r2SCAN on r2SCAN+rVV10 geometries gives a surface Rh atom (bonded to 9 Rh, and to F of the adsorbate; level with the adsorbate-free surface's top heavy atom; one of 3 alike) beside adsorbed atomic F on bare Rh(111) surface (θ = 1.01 nm⁻²) a Bader charge on Rh in the ground state of 0.13 e and a Bader charge on Rh in the core-hole state, including the charge of the hole of 0.00 e.